DFT results

| Crystal | Space group | Case | Theory | Remark | ΔEf [eV] |
|---|---|---|---|---|---|
| Fe6PtNi5 | No. 65 | neutral Fe vacancy (next to 4 Fe, 6 Ni and 2 Pt), 36-atom supercell, elemental reference states | DFT-r2SCAN | - | 1.8 |
| Ge5Si2 | No. 44 | neutral Ge vacancy (site 5 of 6), 28-site supercell, μ_Ge at the Ge-rich limit | MS2 | doubtful: it includes the strain energy of another functional's geometry | 2.9 |
| Ca3Cu4Si2 | No. 12 | neutral Si self-interstitial, 27-atom supercell, elemental reference states | DFT-PBEsol | - | 0.0 |
| Rh3Al | No. 127 | neutral Rh-on-Al antisite defect, 32-site supercell, μ_Al at the Al-rich limit | DFT-PBEsol | - | 3.2 |
| Ru2CoNi2Al5 | No. 99 | neutral Ni vacancy (14-fold site), 40-atom supercell, elemental reference states | DFT (LDA) | doubtful: it includes the strain energy of another functional's geometry | 1.7 |
| K2TlInO4 | P2/m | neutral Tl vacancy, 32-atom cell, from the pure elements | MACE-MPA-0 (machine-learned potential) | - | 4.9 |
| Ba2CuGa3Al4 | No. 115 | neutral Ga vacancy (4-fold site), 30-atom supercell, elemental reference states | DFT-r2SCAN | - | 1.4 |
| Sn6GeSi5 | No. 6 | neutral Si-on-Sn antisite defect (site 5 of 6), 24-atom supercell, elemental reference states | SevenNet-0 (machine-learned potential) | - | 0.0 |
| Ga6PSb5 | No. 156 | neutral Sb vacancy (site 2 of 5), 36-atom supercell, elemental reference states | MACE-MPA-0+D3(BJ) (machine-learned potential) | doubtful | 2.0 |
| Ca2Pt3CuGa4 | No. 115 | neutral Ca-on-Pt antisite defect (4-fold site), 30-atom supercell, elemental reference states | DFT-HSE06 | doubtful: it includes the strain energy of another functional's geometry | 3.0 |
| perovskite KNiF3 | Pm-3m | neutral Ni vacancy, 40-atom cell, from the pure elements | DFT-PBEsol | doubtful: two programs disagree under PBEsol | 1.7 |
| In6Al2P7Sb | R3m | neutral Sb-on-In antisite (site 4 of 6), 48-atom cell, from the pure elements | SCAN+rVV10 | doubtful: it includes the strain energy of another functional's geometry | 1.4 |